First-principles data

When C on N's site in h-BN [P63/mmc] (at the measured lattice, charge 0, spin 1/2, about D3h symmetry, nucleus: B with 3 N at 1.44 to 1.45 Å, 3.85 Å from the atom with the most spin, mean of 6 alike) is calculated with PBEsol on HSE06 geometries, the isotropic ¹¹B hyperfine coupling constant is -1.46 MHz, the ¹¹B anisotropic hyperfine constant b (A∥ = a + 2b) is 0.35 MHz, the CQ(¹¹B) is 3.48 MHz and the atomic spin population (Voronoi partitioning) is 0.001 electrons.
When B on Si's site in alpha-quartz SiO2 [P3221] (charge 0, spin 1/2, about C1 symmetry, nucleus: B with 3 O at 1.37 Å, part of the defect, 2.39 Å from the atom with the most spin) is calculated with r²SCAN on HSE06 geometries (remark: in a test radical the isotropic part was over 25% off the all-electron value), the isotropic ¹¹B hyperfine coupling constant is -0.34 MHz and the ¹¹B anisotropic hyperfine constant b (A∥ = a + 2b) is 1.32 MHz.
We ran HSE06 on a complex of a carbon vacancy and boron replacing carbon (VC–BC) in 4H-SiC (4H polytype, charge 0, spin 1/2, on the quasi-cubic site of C and the quasi-cubic site of C, about C1 symmetry, nucleus: B with 4 Si at 1.92 to 1.96 Å, part of the defect, 3.53 Å from the atom with the most spin) (remark: in a test radical the isotropic part was over 25% off the all-electron value) and found that its isotropic ¹¹B hyperfine coupling constant is -2.02 MHz and its ¹¹B anisotropic hyperfine constant b (A∥ = a + 2b) is 0.79 MHz.